Computed values

Calculations on H transfer from adsorbed H2O to the surface, leaving adsorbed OH, on Rh(111) already bearing 1.9 MeCp ligands per square nanometer (surface cell area 1.57 nm²) with harmonic transition-state theory on r2SCAN+rVV10//rev-vdW-DF2 (remark: the same calculation in rev-vdW-DF2 missed its lab check on clean surfaces' barriers; the slab's lower magnetic state isn't used) yield a log10 of the forward rate constant in s⁻¹ (200 °C) of 5.7, a log10 of the forward rate constant in s⁻¹ (300 °C) of 6.7, a log10 of the forward rate constant in s⁻¹ (400 °C) of 7.4, a log10 of the backward rate constant in s⁻¹ (300 °C, per site at unit coverages) of 5.4 and a log10 of the reaction probability per collision from the gas (300 °C, if the layer doesn't block it) of -3.4.

With RPBE//rev-vdW-DF2, we obtain for the reaction Ru(CH2CHCH2)2(cod)* + O* → Ru(cyclo[CCH2CH2CHCHCH2CH2CH])(CH2CHCH2)2* + OH* on Ru(0001) precovered with 7.5 O per nm² (1.59 nm² cell, cod: 1,5-cyclooctadiene) (remark: the barrier may be too high, as the path starts above the reactants' lowest state; the clean surface's cell may differ in width) an energy of the transition state less that on the clean surface, both relative to the gas of 1.35 eV.

Calculations on the aqueous cleavage of the Ge-Si bond of Ge(SiH3)2(OH)-SiH3 (a cluster model of SiGe) by water (helped by NH3) (3 further explicit waters, etchant at 1 mol/L, associative path) with LC-ωPBE-D3(BJ)/SMD//B3LYP-D4 (remark: this method missed its lab check) yield a Gibbs energy of the reactant complex relative to the separated reactants (25 °C) of 14.4 kJ/mol, a Gibbs energy of the first intermediate relative to the separated reactants (adduct, 25 °C) of 46.5 kJ/mol, a Gibbs energy of the second intermediate relative to the separated reactants (with the bond broken and a new group on the center, 25 °C) of 130.0 kJ/mol, a Gibbs energy of the third transition state relative to the separated reactants (H transfer, 25 °C) of 130.3 kJ/mol and a Gibbs energy of the product complex relative to the separated reactants (25 °C) of 9.4 kJ/mol.

With TASK on r2SCAN geometries, we obtain for Zr-doped GaN (P63mc, 6.25% of Ga sites substituted, 2.7×10²¹ cm⁻³) (periodically repeated neutral dopants, lattice constants fixed at the undoped r2SCAN values, no SOC) (remark: not checked against measurements; dopant states pin the Fermi level, so the carrier count is an estimate) a mean energy of the second-lowest minority-spin Zr d level in the conduction band (above the valence band edge) of 5.54 eV, a bottom of the second-lowest minority-spin Zr d level in the conduction band (above the valence band edge) of 4.91 eV, a top of the second-lowest minority-spin Zr d level in the conduction band (above the valence band edge) of 7.00 eV, a filling of the second-lowest minority-spin Zr d level in the conduction band of 0.0 % and a share on Zr of the second-lowest minority-spin Zr d level in the conduction band of 49 %.

Calculations on SiH3CH3* on Si-terminated NbSi2(10-12) precovered by CH3* at 7.8 nm⁻² (surface cell area 1.53 nm²) with rev-vdW-DF2 (remark: the surface itself rearranges; may include a further rebuilding of the surface) yield a C-H bond length within the adsorbate of 1.10 Å, a C-Si bond length within the adsorbate of 1.88 Å and a longest Si-H bond length within the adsorbate of 1.50 Å.

With r2SCAN+rVV10, we obtain for the band of the antisymmetric deformation of CH3 bonded to N (mixed with the antisymmetric deformation of CH3 bonded to C; scissor of CH2 bonded to C and N; 5 modes per cell) at the reacting site before the step N-Hf(NH2)(NEtMe)2* + NH3 → N-Hf(NH2)2(NEtMe)* + HNEtMe (earlier: Hf(NEtMe)4 binds at N-H and loses NEtMe as HNEtMe, then NH3 replaces the grafted group's NEtMe with NH2, releasing HNEtMe) on β-Si3N4(0001) with 6.0 NH2 and 6.0 NH per nm² (1.5 nm² cell) a share of the named motion in the band of 59 %.

Calculations on the reaction SiH2I2* → SiHI2* + H* on Co/Si-terminated CoSi(100) precovered with 3.2 Me-amd per nm² (1.56 nm² cell, Me-amd: N,N'-dimethylacetamidinate) with optB88-vdW//rev-vdW-DF2 (remark: the same calculation in rev-vdW-DF2 missed its lab check on clean surfaces' barriers; the layer has a lower arrangement that the search missed; the barrier may be too low, as DFT didn't follow the whole path; any barrier to entering the layer is left out) yield an energy of the transition state relative to the gas-phase reactant of 0.02 eV.

With rev-vdW-DF2, we obtain for Co(CO)3(NO)* on Si-terminated CoSi2(111) precovered by CH3* at 5.4 nm⁻² (surface cell area 1.12 nm²) (remark: the surface itself rearranges) a Co-N bond length within the adsorbate of 1.90 Å and a N-O bond length within the adsorbate of 1.24 Å.

With DD-PBE0 on HSE06 geometries, we obtain for the Al_Hf–Ti_Hf pair in HfZrO4 in Pc (polar orthorhombic phase, Hf and Zr in alternate (001) planes, charge 0, spin 1/2, about C1 symmetry, nucleus: Hf with 7 O at 2.05 to 2.30 Å, 3.61 Å from the atom with the most spin) (remark: a lower, rearranged state exists; the isotropic part lacks core polarization) an isotropic ¹⁷⁷Hf hyperfine coupling a of -7.35 MHz and an axial ¹⁷⁷Hf hyperfine coupling b (A∥ = a + 2b) of 0.41 MHz.

With LAK on r2SCAN geometries, we obtain for a Ga atom (bonded to 5 O; to 4 O without the defect; 3.55 Å from the defect) at an O vacancy with one H 2.9 Å away (charge -1; as H on metal; the missing O was bonded to 3 Ga; the metals nearest to the vacant site are Ga at 1.3 Å, Ga at 1.6 Å, Ga at 2.6 Å, Ga at 3.5 Å and Ga at 3.5 Å) in amorphous Ga2O3 (remark: such values missed their lab check; a learned potential made the glass; metals trap two of the electrons) a quadrupole coupling C_Q of ⁷¹Ga of 31.6 MHz.

With r²SCAN, we obtain for an O atom (bonded to 1 In, 1 Ga and 2 Zn; 3.69 Å from the defect) at interstitial H (charge +1; as a hydroxyl; nearest metals Ga at 2.4 Å, Ga at 2.5 Å, Zn at 2.6 Å, Zn at 2.7 Å and Ga at 2.9 Å) in amorphous 1:3:6 indium-gallium-zinc oxide (remark: not checked against measurements; a learned potential made the glass; without the cell's charged background, about 0.2 eV higher per unit of positive charge; with the core hole its sign may differ) an initial-state O 1s binding-energy shift (relative to its element's mean in the defect-free film) of -0.18 eV and an initial-state O 1s binding-energy shift (relative to the same atom without the defect) of -0.03 eV.

With GGA-PBEsol, we obtain for a single Co atom adsorbed on the Pt(111) surface at a biaxial tensile strain of 3% (remark: not checked against measurements) a hopping diffusion barrier in the easiest direction of 0.349 eV.